{"compound": "amorphous InGaZnO4 (cooled at 270 K/ps)", "system": "Ga atom (bonded to 5 O; 3.33 Å from the defect) at an O vacancy holding one H (charge -1; as H on metal; the missing O was bonded to 2 In and 2 Ga; nearest metals Ga at 2.1 Å, In at 2.4 Å, Ga at 2.4 Å, In at 2.8 Å and In at 3.2 Å)", "method": "LAK on r²SCAN geometries", "remark": "such values missed their lab check; a learned potential made the glass; it may ionize in a larger cell; metals trap two of the electrons, and in HSE06 such forms are almost never as stable as charge +1; includes a lasting rearrangement of the glass", "quadrupole coupling C_Q of ⁷¹Ga [MHz]": 15.6}